{"formula": "FeMg6Ge2", "sg": "P-62m", "xc": "PBEsol", "DOS within ~0.2 eV of EF [states/eV per atom]": 0.438, "electron spin polarization in an energy window around EF [%]": -13.61, "isotropic shear modulus μ (Hill approximation) [GPa]": 31.34, "isotropic Young's modulus in the Voigt–Reuss–Hill (VRH) scheme [GPa]": 79.27, "elastic tensor component C11 [GPa]": 120.2, "elastic tensor component C12 [GPa]": 34.80}
{"formula": "PtSeTe", "sg": "P3m1", "xc": "HSE06", "DOS within ~0.2 eV of EF [states/eV per atom]": 0.341}
{"formula": "L12 Pt3Ga", "case": "[110]–[001] shear strain: +2.25%", "xc": "LDA", "DOS within ~0.2 eV of EF [states/eV per atom]": 0.643, "Fermi-surface average of vF [10⁵ m/s]": 3.512, "strain energy Es [meV atom⁻¹]": 2.764, "shear stress [GPa]": 2.622}
{"formula": "K2TiN2", "sg": "P-3m1", "xc": "HISS", "DOS within ~0.2 eV of EF [states/eV per atom]": 0.365, "elastic tensor component C11 [GPa]": 152.5, "elastic tensor component C12 [GPa]": 47.53, "elastic tensor component C13 [GPa]": 3.23, "elastic tensor component C33 [GPa]": 27.41, "elastic tensor component C44 [GPa]": -0.19}